1. hcp ruthenium metal (P6_3/mmc), (10-10) in-plane biaxial strain of -2.4%: EAM (force field) lowest zone-center optical phonon frequency (negative if imaginary) 107.1 1/cm
2. Mo2 Ni1 Pt1 (P2/m): PBE lowest zone-center optical phonon frequency (negative if imaginary) 56.89 1/cm
3. Mo1 Si6 W2 (C222), (001) in-plane biaxial strain of +1%: CHGNet 0.3.0 (machine-learned potential) lowest zone-center optical phonon frequency (negative if imaginary) 22.30 1/cm
4. PtCuAl2 (P3m1): SevenNet-0 (machine-learned potential) lowest zone-center optical phonon frequency (negative if imaginary) 61.71 1/cm